First-principles data

1. Q³ α-cristobalite SiO2(101) surface (4.9 SiOH nm⁻²), band of the O-H stretch of OH bonded to Hf (the 3rd highest in wavenumber of 3 such; one mode per cell) at the reacting site before the step Hf-O-H* + ZrCl4 → Hf-O-ZrCl3* + HCl (earlier: HfCl4 binds at O-H and loses Cl as HCl, then H2O replaces the grafted group's Cl with OH, releasing HCl (three times)), 1.6 nm² cell: DFT (PBEsol) (remark: not checked against measurements) infrared band strength per cell for out-of-plane polarisation 23 km/mol
2. (0001)-oriented β-Si3N4 with 6.0 NH2 and 6.0 NH surface species per nm², band of the scissor of NH2 bonded to Si (2 modes per cell) at the reacting site before the step N-H* + SiMe3Cl → N-SiMe3* + HCl, 1.5 nm² cell: rev-vdW-DF2 (remark: not checked against measurements) infrared band strength per cell for out-of-plane polarisation 57 km/mol
3. Si(001)-(2×1) surface terminated with hydrogen except at the reaction site, band of the C-H stretch of CH bonded to C and Si (2 modes per cell) at the reacting site after the step C2H2(g) → C2H2* (at the two atoms of one dimer (bare Si and bare Si)), 2.4 nm² cell: rev-vdW-DF2 (remark: not checked against measurements; the product may have lower forms) infrared band strength per cell for out-of-plane polarisation 17 km/mol
4. OH-covered monoclinic HfO2(-111) (2.3 terminal OH nm⁻², 2.3 bridging OH nm⁻²), band of the bend of OH bonded to Hf (mixed with the torsion of OH bonded to Hf; 2 modes per cell) at the reacting site before the step Mo(CO)6 → Mo(CO)5* + CO, 1.3 nm² cell: rev-vdW-DF2 (remark: not checked against measurements; less sure, as it couples to atoms that were held) infrared band strength per cell for out-of-plane polarisation 56 km/mol
5. (0001)-oriented α-Al2O3 with a hydroxylated surface (15.3 bridging OH sites/nm²), band of the bend of OH bonded to two Al (the highest in wavenumber of 3 such; one mode per cell) at the reacting site before the step O-H* + SiCl4 → O-SiCl3* + HCl, 1.4 nm² cell: DFT (PBEsol) (remark: not checked against measurements) infrared band strength per cell for out-of-plane polarisation 2.3 km/mol
6. H-covered Ge(001)-2×1, with its top layer of Si, band of the Si-H stretch of SiH bonded to two Ge (one mode per cell) at the reacting site after the step H* + H* → H2(g) (with both atoms from the first of two neighbouring top atoms that aren't dimerised (SiH-H and SiH-H); each site atom also has an outer H), 2.6 nm² cell: r²SCAN+rVV10 (remark: not checked against measurements; this method's intensities are noisy on Si and Ge, and weak ones by twofold or more; the product may have lower forms) infrared band strength per cell for out-of-plane polarisation 20 km/mol
7. otherwise H-covered 4H-SiC(11-20), band of the Si-H stretch of SiH bonded to three C (the lower in wavenumber of 2 such; one mode per cell) at the reacting site before the step SiH4(g) → SiH3* + H* (at two bonded surface atoms (bare Si and bare C)), 1.1 nm² cell: DFT (PBEsol) (remark: not checked against measurements) infrared band strength per cell for out-of-plane polarisation 24 km/mol